Simulation summary

1. an O vacancy near the interface of monoclinic HfO2(001) on amorphous SiO2, 0.8 Å into the monoclinic HfO2 from interface 2, total charge 0, reaction: among the atoms of the O vacancy + H2, a step that forms Hf-H: HSE (remark: one path at one site in one model; the start was held apart, and is no minimum; not checked against measurements) EFS − EIS -1.67 eV
2. 2H-AlN, Hf-Hf pair (Hf_Al–Hf_Al), most favourable atomic arrangement for each defect charge: HSE (remark: the spin is unsure; it may have changed its form; not checked against measurements) defect level E(+1/0) − Ev, (001) biaxial strain of -2% 4.708 eV
3. α-cristobalite SiO2(101) slab bearing 4.9 single silanols (≡Si-OH) per square nanometer of surface, band of the Si-O stretch of OH bonded to Hf and Si (one mode per cell) at the reacting site after the step O-HfCl2(OH)* + H2O → O-HfCl(OH)2* + HCl (earlier: HfCl4 binds at O-H and loses Cl as HCl, then H2O replaces the grafted group's Cl with OH, releasing HCl), lateral cell size 1.6 nm²: r2SCAN+rVV10 (remark: the product may have lower forms) average interatomic distance in the bonds that stretch 1.671 Å, longitudinal Cartesian force constant between the bonded atoms 19.6 eV/Å², relative weight of the specified vibration in the band 76 %
4. monolayer of MgBr2 stacked on an identically oriented ZrSe2 monolayer in the AbC AbC arrangement, atomic planes listed from the bottom, A/B/C for anions, layers strained to share one in-plane unit cell: r2SCAN+rVV10 (remark: not checked against measurements) interlayer gap Δz between the interfacial atomic planes 3.215 Å, electrostatic potential jump from the vacuum below to the vacuum above 123.4 mV, interlayer shear mode (SM) frequency for rigid layers 15.6 1/cm, rigid-layer compressional mode frequency 31.1 1/cm, transferred electron density Δn (bottom layer → top layer) -2.85 ×10¹² cm⁻²
5. gas-phase ion-pair formation e⁻ + SbCl2(OiPr) → SbCl2⁻ + OiPr⁺ (rearranged) + e⁻: PBE0-D3(BJ)//ωB97X-D3(BJ) (remark: not checked against measurements; a ground state's spin is unsure) 0 K thermochemical limit for the reaction 6.90 eV
6. acetic acid adsorbed on bare rutile GeO2(110), molecular adsorption, coverage 0.93 nm⁻²: RPBE-D3//r2SCAN+rVV10 (remark: depends on the slab's thickness; at best metastable, as a reacted form is lower in r2SCAN+rVV10) energy of adsorption, negative when adsorption is favorable -1.09 eV
7. Cu (Fm-3m), substitutional Mg-P pair (both on Cu sites), supercell of 108 sites, pair distance 4.40 Å, ideal sites 4.37 Å apart, 2 shared host neighbours: r²SCAN V_rel(pair) − ΣV_rel(isolated defects) 0.4 Å³, largest shift in position of any host atom 0.06 Å, partial charge on magnesium from Bader analysis 1.53 e, d_min(Mg-Cu) 2.57 Å, offset Δr(Mg) from the lattice site 0.01 Å, partial charge on phosphorus from Bader analysis -0.57 e
8. gas-phase silylation MoO2(acac)2 + SiH2Cl2 → MoO2(SiHCl2)(acac) + Hacac, Hacac: acetylacetone (enol), acac: acetylacetonate: PW6B95-D3(BJ)//ωB97X-D3(BJ) (remark: not checked against measurements; a species has a lower, rearranged form) H(products) − H(reactants) at 298 K 79.8 kJ/mol